Computed values

1. Cs2SrCdBiAs (P4/nmm, no. 129): r2SCAN+rVV10 enthalpy of formation -0.71 eV per atom